Calculated properties

formula  symmetry  method  relative total energy (Pnnm phase taken as zero) [meV atom⁻¹]
InS  R-3m  vdW-DF3-opt2  21.63